First-principles data

Formula	Space group	System	Functional	Remark	Result
tetragonal cadmium(II) selenide	#136	+4.5% biaxial (100) strain at constant perpendicular cell length	PET-OMat-S (machine-learned potential)	-	ΔE vs. the undeformed cell 34.25 meV atom⁻¹; mean in-plane stress (negative in compression) 3.498 GPa
epsilon-Au<sub>3</sub>In	-	+2.25% biaxial (001) strain at constant perpendicular cell length	MACE-MPA-0 (machine-learned potential)	-	ΔE vs. the undeformed cell 11.55 meV atom⁻¹; mean in-plane stress (negative in compression) 4.001 GPa
L12 Fe<sub>3</sub>Ge	-	+3% biaxial (001) strain at constant perpendicular cell length	r²SCAN	doubtful	ΔE vs. the undeformed cell 23.14 meV atom⁻¹
NbAu	P4/mmm	-1% biaxial strain in the (001) plane	optB88-vdW	doubtful	ΔE vs. the undeformed cell 1.235 meV atom⁻¹
SrCu6F8	R-3	+2.25% biaxial strain in the (0001) plane	GGA-PBEsol	-	ΔE vs. the undeformed cell 2.113 meV atom⁻¹; mean in-plane stress (negative in compression) 1.495 GPa
monoclinic C<sub>5</sub>H<sub>4</sub>N<sub>2</sub>Se<sub>2</sub>	#11	+2% biaxial (010) strain at constant perpendicular cell length	r2SCAN+D3(BJ)	-	ΔE vs. the undeformed cell 1.792 meV atom⁻¹; mean in-plane stress (negative in compression) 1.064 GPa
MoFeIr2	P4/mmm	+1.2% uniaxial strain along [001]	MACE-MPA-0 (machine-learned potential)	-	ΔE vs. the undeformed cell 2.548 meV atom⁻¹; uniaxial tensile stress (negative in compression) 4.875 GPa
rhombohedral Eu<sub>2</sub>PBr	#166	-1% uniaxial deformation along [11-20]	SevenNet-0 (machine-learned potential)	-	ΔE vs. the undeformed cell 0.440 meV atom⁻¹; uniaxial tensile stress (negative in compression) -0.477 GPa
nickeline (nickel monoarsenide)	-	+0.75% isotropic strain within the (0001) plane	CHGNet 0.3.0 (machine-learned potential)	-	ΔE vs. the undeformed cell 0.833 meV atom⁻¹; mean in-plane stress (negative in compression) 1.214 GPa
chalcopyrite ZnGeP2	I-42d	+2% uniaxial strain along [110]	PET-OMAD-S (machine-learned potential)	-	ΔE vs. the undeformed cell 3.000 meV atom⁻¹; uniaxial tensile stress (negative in compression) 2.404 GPa
monoclinic ordered In<sub>0.8</sub>Al<sub>0.2</sub>N	#8	-0.5% isotropic strain within the (001) plane	GGA-PBEsol	-	ΔE vs. the undeformed cell 0.505 meV atom⁻¹; mean in-plane stress (negative in compression) -1.026 GPa
cubic tungsten(VI) sulfide	#221	+0.5% uniaxial deformation along [111]	TM	doubtful: the k-mesh, or the interpolation on it, may be too coarse	ΔE vs. the undeformed cell 0.135 meV atom⁻¹; uniaxial tensile stress (negative in compression) 0.357 GPa
cubic perovskite BaNbO<sub>3</sub>	#221	-2% isotropic strain within the (110) plane	PET-OMAD-S (machine-learned potential)	-	ΔE vs. the undeformed cell 11.09 meV atom⁻¹; mean in-plane stress (negative in compression) -6.784 GPa
rhombohedral LaAlS<sub>3</sub>	#167	+1.5% uniaxial deformation along [1-100]	r²SCAN	-	ΔE vs. the undeformed cell 1.151 meV atom⁻¹; uniaxial tensile stress (negative in compression) 1.258 GPa
trigonal TlSnSbBr<sub>6</sub>	#149	-2.4% isotropic strain within the (0001) plane	PET-OMAD-S (machine-learned potential)	-	ΔE vs. the undeformed cell 2.818 meV atom⁻¹; mean in-plane stress (negative in compression) -0.494 GPa
monoclinic neptunium disilicide	#15	+4.5% biaxial (001) strain at constant perpendicular cell length	MACE-MPA-0 (machine-learned potential)	-	ΔE vs. the undeformed cell 46.10 meV atom⁻¹; mean in-plane stress (negative in compression) 8.034 GPa
rhombohedral Ca<sub>2</sub>AuO<sub>2</sub>I	#166	+1.5% isotropic strain within the (10-10) plane	LDA	-	ΔE vs. the undeformed cell 2.929 meV atom⁻¹; mean in-plane stress (negative in compression) 1.582 GPa
tetragonal Ca<sub>2</sub>CrO<sub>4</sub>	#139	+1.5% shear deformation between [110] and [001]	SevenNet-l3i5 (machine-learned potential)	-	ΔE vs. the undeformed cell 0.518 meV atom⁻¹; stress in shear 0.909 GPa
hcp Al	P63/mmc	+5.4% shear strain between [0001] and [11-20]	SevenNet-l3i5 (machine-learned potential)	-	ΔE vs. the undeformed cell 1.970 meV atom⁻¹; stress in shear 0.677 GPa
orthorhombic Y<sub>3</sub>Rh<sub>2</sub>ZnAu<sub>2</sub>	#40	+4.5% shear deformation between [100] and [001]	PET-MAD-S 1.6 (machine-learned potential)	-	ΔE vs. the undeformed cell 5.564 meV atom⁻¹; stress in shear 1.919 GPa
hexagonal Mg<sub>3</sub>Y<sub>3</sub>Au<sub>2</sub>Cu	#189	-1.2% isotropic strain within the (11-20) plane	PET-OMat-S (machine-learned potential)	-	ΔE vs. the undeformed cell 1.670 meV atom⁻¹; mean in-plane stress (negative in compression) -1.005 GPa
Cs2InBiI6	Fm-3m, #225	-3% biaxial strain in the (111) plane	PET-OMAD-S (machine-learned potential)	-	ΔE vs. the undeformed cell 0.998 meV atom⁻¹; mean in-plane stress (negative in compression) -0.377 GPa
hexagonal zirconium(II) oxide	#189	+1% isotropic strain within the (0001) plane	PET-MAD-S 1.6 (machine-learned potential)	-	ΔE vs. the undeformed cell 2.855 meV atom⁻¹; mean in-plane stress (negative in compression) 3.495 GPa
trigonal La<sub>3</sub>Y<sub>2</sub>LuO<sub>9</sub>	#156	-1.5% isotropic strain within the (10-10) plane	r²SCAN	-	ΔE vs. the undeformed cell 2.168 meV atom⁻¹; mean in-plane stress (negative in compression) -1.475 GPa
cubic Laves phase NbCr<sub>2</sub>	-	+2% uniaxial deformation along [110]	SevenNet-0 (machine-learned potential)	-	ΔE vs. the undeformed cell 1.335 meV atom⁻¹; uniaxial tensile stress (negative in compression) 1.739 GPa
orthorhombic Pd<sub>6</sub>CoAl<sub>2</sub>	#69	+2% biaxial (001) strain at constant perpendicular cell length	GGA-PBEsol	doubtful	ΔE vs. the undeformed cell 12.80 meV atom⁻¹
MnCo2Pb	Fm-3m	-0.75% uniaxial strain along [001]	SevenNet-0 (machine-learned potential)	-	ΔE vs. the undeformed cell 0.136 meV atom⁻¹; uniaxial tensile stress (negative in compression) -0.415 GPa
trigonal Pt<sub>2</sub>Al<sub>3</sub>	#164	-2.4% uniaxial deformation along [0001]	rMS-RPBEl	doubtful	ΔE vs. the undeformed cell 8.441 meV atom⁻¹
orthorhombic Nb<sub>7</sub>C<sub>2</sub>N<sub>5</sub>	#71	+2% biaxial (010) strain at constant perpendicular cell length	PET-OMAD-S (machine-learned potential)	-	ΔE vs. the undeformed cell 17.48 meV atom⁻¹; mean in-plane stress (negative in compression) 12.18 GPa
tetragonal Sc<sub>4</sub>FeAl<sub>3</sub>	#123	+2.4% isotropic strain within the (001) plane	r²SCAN	doubtful	ΔE vs. the undeformed cell 6.906 meV atom⁻¹
rhombohedral Fe<sub>4</sub>NiGa<sub>2</sub>	#166	+0.75% isotropic strain within the (0001) plane	PET-OMat-S (machine-learned potential)	-	ΔE vs. the undeformed cell 1.396 meV atom⁻¹; mean in-plane stress (negative in compression) 2.433 GPa
monoclinic ordered MnP<sub>0.25</sub>As<sub>0.75</sub>	#6	+1.2% uniaxial deformation along [001]	MACE-MPA-0 (machine-learned potential)	-	ΔE vs. the undeformed cell 1.204 meV atom⁻¹; uniaxial tensile stress (negative in compression) 2.337 GPa